Computed values

crystal  space group  functional  result
rhombohedral Li2HgZnCl6  R3, rhombohedral  r2SCAN + spin-orbit coupling  spin-splitting energy ΔE (VB) 7 meV; conduction-band spin splitting 0.00 meV
monoclinic Rb2SrPbCl6  P21/c, monoclinic  r2SCAN + spin-orbit coupling  spin-splitting energy ΔE (VB) 0.00 meV; linear-in-k valence-band spin-splitting parameter 0.00 eV Å; conduction-band spin splitting 0.00 meV; CB spin-splitting coefficient α 0.00 eV Å